zircon-type ZrSiO4, complex formed by an Y dopant on a Zr site and an Y dopant on a Zr site, charge -1, spin 1/2, about Cs symmetry, nucleus: Y with 8 O at 2.22 to 2.47 Å, part of the defect, 2.47 Å from the atom with the most spin by DD-PBE0 on HSE06 geometries => Voronoi spin population of the atom -0.005 electrons